First-principles data

[derived from HSE06, and from the Bethe-Salpeter equation (on r2SCAN's bands, from G0W0's gap), with any spin-orbit correction] bismuth tantalum oxide BiTa3O9 in P2_1/m, #11: excitation energy of the lowest optically active exciton, including any spin-orbit correction = 4.24 eV
[r²SCAN] PmCu3 in P63/mmc: bulk modulus = 86 GPa
[r2SCAN+rVV10] Na2Zr(OH)6 in P-3, #147: V/N = 9 A^3/atom
[r²SCAN] Lu3CO2 in C2/c, #15: magnetic moment = 0.0 μB/atom